Sr2CaPBi [#123] (at p = 3 GPa) was studied in PET-OMAD-S (machine-learned potential), where its mean atomic volume equals 32 Å³/atom.
Pt5PdZn4 [#123] was studied in GGA-PBEsol, where its E_f equals -0.5 eV atom⁻¹.